DFT results

When NiAlP in P-6m2 (on the lattice of MgNiP) is calculated with LDA, the density of electronic states g(E) within roughly 0.2 eV on either side of the Fermi level is 0.424 states/eV per atom, the mean Fermi speed is 7.375 10⁵ m/s and the highest spin magnetic moment among all atomic sites is 0.000 Bohr magnetons. We ran HSE06 on RhBa2 in Fm-3m and found that its density of electronic states g(E) within roughly 0.2 eV on either side of the Fermi level is 0.823 states/eV per atom and its mean Fermi speed is 3.690 10⁵ m/s. When SnCoMn2 in F-43m (+1.2% uniaxial strain along [111]) is calculated with revTPSS, the density of electronic states g(E) within roughly 0.2 eV on either side of the Fermi level is 1.025 states/eV per atom, the mean Fermi speed is 2.516 10⁵ m/s, the spin polarisation in the vicinity of the Fermi level is -56.61 % and the highest spin magnetic moment among all atomic sites is 3.432 Bohr magnetons. We ran PBEsol+SOC on Hf2NS in P6_3/mmc and found that its density of electronic states g(E) within roughly 0.2 eV on either side of the Fermi level is 0.404 states/eV per atom. When In2SnPb in I-4m2 (-2% uniaxial strain along [010]) is calculated with PBEsol, the density of electronic states g(E) within roughly 0.2 eV on either side of the Fermi level is 0.525 states/eV per atom. When Y5Ge in C2/m is calculated with HSE06 (remark: doubtful: the average over energy may be far from the value at the Fermi level itself, and can even change the other way), the density of electronic states g(E) within roughly 0.2 eV on either side of the Fermi level is 1.163 states/eV per atom. We ran r2SCAN+SOC on CuCd2Ti6 in Fmmm (+2.25% uniaxial strain along [010]) and found that its density of electronic states g(E) within roughly 0.2 eV on either side of the Fermi level is 0.768 states/eV per atom, its strain-induced change in total energy is 1.014 meV per atom and its σ (uniaxial, tension positive) is 0.830 GPa. When VFeInBr6 in P312 is calculated with PBEsol (remark: not the ground state), the density of electronic states g(E) within roughly 0.2 eV on either side of the Fermi level is 1.275 states/eV per atom, the spin polarisation in the vicinity of the Fermi level is -3.54 %, the arithmetic mean of the Voigt and Reuss shear moduli is 8.61 GPa, the VRH Young's modulus is 22.10 GPa, the C11 is 44.23 GPa and the C12 is 17.86 GPa. We ran PBEsol on ordered Ta0.5Nb0.5CuSi2 in P4mm and found that its density of electronic states g(E) within roughly 0.2 eV on either side of the Fermi level is 0.176 states/eV per atom, its arithmetic mean of the Voigt and Reuss shear moduli is 113.1 GPa, its VRH Young's modulus is 280.8 GPa, its C11 is 313.6 GPa, its C12 is 139.6 GPa and its C13 is 114.3 GPa. When IrPt2Cu in Pmmm is calculated with optB88-vdW, the density of electronic states g(E) within roughly 0.2 eV on either side of the Fermi level is 1.175 states/eV per atom and the mean Fermi speed is 2.679 10⁵ m/s. When ScZr4In in Cmmm is calculated with r2SCAN, the density of electronic states g(E) within roughly 0.2 eV on either side of the Fermi level is 1.062 states/eV per atom, the arithmetic mean of the Voigt and Reuss shear moduli is 36.25 GPa, the VRH Young's modulus is 94.76 GPa, the ν_H is 0.307, the longitudinal wave speed c_L in a polycrystal is 4.544 km s⁻¹ and the v_t (polycrystal) is 2.397 km s⁻¹. We ran PBEsol on ZnSc2Hf in P4/mmm (on the lattice of MgSc2Hf) and found that its density of electronic states g(E) within roughly 0.2 eV on either side of the Fermi level is 1.178 states/eV per atom, its mean Fermi speed is 2.156 10⁵ m/s, its isotropically averaged Drude plasma energy is 2.967 eV, its bare in-plane plasma frequency ω_p,ab is 3.304 eV, its unscreened plasma frequency along c is 2.142 eV and its orientation-averaged ρλ product is 15.87 10⁻¹⁶ Ω m². We ran LDA on InAgCa2 in P4/mmm and found that its density of electronic states g(E) within roughly 0.2 eV on either side of the Fermi level is 0.685 states/eV per atom. When NiRu2W in P4/mmm is calculated with LDA, the density of electronic states g(E) within roughly 0.2 eV on either side of the Fermi level is 0.615 states/eV per atom and the mean Fermi speed is 4.484 10⁵ m/s. We ran TPSS on Ti3CN2 in Cm and found that its density of electronic states g(E) within roughly 0.2 eV on either side of the Fermi level is 0.827 states/eV per atom. When Ir2Ti2Eu in I4/mmm is calculated with PBEsol+U, the density of electronic states g(E) within roughly 0.2 eV on either side of the Fermi level is 0.869 states/eV per atom, the spin polarisation in the vicinity of the Fermi level is 14.00 % and the highest spin magnetic moment among all atomic sites is 6.707 Bohr magnetons.